* In2SnS [#25]: r²SCAN energy relative to the I-42d order 49.68 meV/atom
* Cr2Co [#227], on the lattice of Cr2Ru: r²SCAN density of states within about 0.2 eV of the Fermi level 1.116 states/eV per atom, spin polarisation near the Fermi level -25.08 %, largest spin moment on one atom 1.548 μB
* ZrGe2Si3N8 [Cc]: GW (G₀W₀@PBEsol) theoretical band gap 4.41 eV
* FePd6Au [#123]: MACE-MPA-0 (machine-learned potential) bulk modulus 156 GPa
* Hg3Zn4Te7 [#8]: HSE06 energy of formation -0.47 eV per atom
* TaW3Se8 [P-6m2]: GFN1-xTB (tight binding) volume 18.7 Å³ per atom
* CuAl [#166]: PBEsol energy of formation -0.12 eV per atom [observed: CuAl (C2/m): formation enthalpy -9.5 kcal/mol (298 K)]
* LiScO2 [R-3m]: rigid-ion Morse (force field) (remark: without LO-TO splitting) top optical phonon 959 cm⁻¹
* Fe4CoRh [#216]: MS-B86bl density of states within about 0.2 eV of the Fermi level 1.213 states/eV per atom, spin polarisation near the Fermi level -37.25 %, largest spin moment on one atom 2.337 μB
* GaAlSe3 [Cmc21], +2.4% biaxial strain in the (010) plane: r2SCAN+D3(BJ) longest distance from Al to its first shell of neighbours 2.689 Å, strain normal to the (010) plane -1.292 %
* CuAs2O6 [#2]: r2SCAN+D3(BJ) theoretical band gap 1.60 eV
* C16H24Br4CuN2 [#5]: r2SCAN+D3(BJ) (remark: doubtful) hole mass (harmonic mean over directions) 5.527 m_e
* La2Y4Li5Cu [#139]: PBEsol volume 24.6 Å³ per atom
* CS2 [#136], at 3 GPa: r2SCAN+D3(BJ) theoretical band gap 2.33 eV
* Fe3Ir [P4/mmm], +1.2% biaxial strain in the (001) plane: PBEsol+SOC density of states within about 0.2 eV of the Fermi level 0.775 states/eV per atom, largest spin moment on one atom 2.695 μB, largest orbital moment on one atom, in size 0.102 μB
* Ir4HgIn3 [#123]: MACE-MPA-0 (machine-learned potential) (remark: doubtful: it relaxed to a cell whose proportions differ from the given one's by over 8%) volume 17.2 Å³ per atom
* NbSiSe [#129], -1.6% biaxial strain in the (001) plane: HSE06+D3(BJ) density of states within about 0.2 eV of the Fermi level 0.291 states/eV per atom
* Ta2TiCo9 [#160]: EAM (force field) (remark: without LO-TO splitting) top optical phonon 339 cm⁻¹
* Mg4SSe2Te [#42]: HSE06 onset of strong absorption (10 per μm) 4.612 eV, reflectance at 589 nm 13.75 %, refractive index at 589 nm 2.179, extinction coefficient at 589 nm 0.000, refractive index at 193 nm 2.481, extinction coefficient at 193 nm 1.819
* MgLaIrGe2 [#119], +1.2% uniaxial strain along [001]: BLYP volume 21.2 Å³ per atom
* Mg2SnSiN4 [#39]: HSE06 energy relative to the I-42m order 19.19 meV/atom
* ScSiSe3 [#148], +1.5% biaxial strain in the (0001) plane: HSE06+D3 theoretical smallest direct gap 2.226 eV, energy relative to the unstrained cell 4.040 meV/atom, mean in-plane stress, positive in tension 1.752 GPa
* full-Heusler MnPd2Sn: PBEsol+DMFT largest lasting moment of a d shell in the paramagnet 3.949 μB, largest instantaneous moment of a d shell 4.029 μB
* NaCl [#160], on the lattice of AgCl: HSE06 mean electron mass 0.46 electron masses